According to HSE12s, MoRuIrO6 (P3m1) (-1% biaxial strain in the (0001) plane) has a calculated bandgap of 0.00 eV.

According to DFT (r2SCAN), orthorhombic intermetallic Mo2RhCo (Pmmm) (+2.4% axial strain in the [001] direction) has an atomic volume of 13.8 Å^3/atom.